| Formula | Case | Functional | Remark | Result |
|---|---|---|---|---|
| wurtzite GaN | substitutional oxygen on the nitrogen site neighboring the gallium vacancy, charge +1, spin 3/2, about Cs symmetry, nucleus: Ga with 4 N at 1.93 to 1.95 Å, 1.93 Å from the atom with the most spin | r2SCAN on HSE06 geometries | a state with opposed spins is lower; the ground state is unsure; the isotropic part lacks core polarization; in a test radical the isotropic part was over 25% off the all-electron value | isotropic hyperfine parameter a(⁶⁹Ga) -34.7 MHz; ⁶⁹Ga anisotropic hyperfine parameter b (A∥ = a + 2b) 0.41 MHz |
| the reaction cyclo[CH2CH2CHCHCH]* → CpH* + H* on N-terminated ε-TaN(10-11) | - | RPBE//rev-vdW-DF2 | not checked against measurements | energy change of the surface reaction, each species adsorbed on its own -0.58 eV |
| α-cristobalite SiO<sub>2</sub>(101) surface with 4.9 single silanol groups/nm² | reaction O-SiH2I* + H → O-SiH2* + HI (ligand's removal by a hydrogen atom; following O-H* + SiH2I2 → O-SiH2I* + HI; the grafted Si is bonded to one O of the surface), 1.63 nm² supercell | HSE06-D3(BJ)//r2SCAN+rVV10 with a CCSD(T) cluster correction | not checked against measurements; no other adsorption site was searched | adsorption energy E<sub>ads</sub> of the reactant (negative = exothermic) 0.08 eV |
| wurtzite GaN with Sc on 8.33% of the cation sites | (0001) film at +3% biaxial strain, one quasi-random Ga44Sc4N48 cell, lowest unconstrained path found for polarization reversal in 48 formula units | r2SCAN+rVV10 | not checked against measurements | barrier height for polarization switching 95.1 meV per formula unit |